Calculated properties

β-CeZnPO, N-on-O substitution, substituted fraction x = 1/8; GAM; electronic density of states near the Fermi level (within about 0.4 eV): 1.582 states/eV per atom; spin polarization P close to the Fermi level: 97.17 %; net spin magnetization integrated over the cell: 6.999 μ_B; maximum local spin moment: 0.958 μ_B